Calculated properties

r2SCAN+rVV10 gives the perovskite phase of GdScO3 (epitaxial (110) film, 0% in-plane biaxial strain, P-1 symmetry, axes a_pc ≤ b_pc) (remark: this method missed its lab check; r2SCAN+rVV10 missed a lab check of how strain shifts anatase's soft mode) a soft-mode frequency (E ∥ a) of 167 cm⁻¹, a soft-mode frequency ω_s in the b direction of 122 cm⁻¹, a frequency of the soft mode polarized along c of 167 cm⁻¹, a Δε_soft/ε_ion along a of 0.27, a soft-mode dielectric strength normalised to the sum over all polar phonons (E ∥ b) of 0.62 and a soft-mode fraction of the ionic dielectric constant along c of 0.26.